DFT results

| crystal | symmetry | case | method | result |
|---|---|---|---|---|
| Hg5S2Se2Te | No. 12 | - | DFT (PBEsol) | formation enthalpy -0.09 eV/atom |
| Co3In12Ni | No. 38 | 1.5 GPa | r2SCAN meta-GGA | maximum first-shell bond length around cobalt 2.912 Å; ΔV/V -1.815 % |
| PTi | No. 225 | - | DFT (PBEsol) | cell volume per atom 15.0 Å³ per atom |
| HfO8W2 | No. 164 | - | rev-vdW-DF2 | cell length a 5.909 Å; cell length c 5.892 Å; ρ_calc 6.283 g/cc; average nearest-neighbor distance ⟨d_NN⟩ 1.810 Å; minimum first-shell coordination distance d_min of O 1.744 Å; maximum first-shell bond length around oxygen 1.812 Å |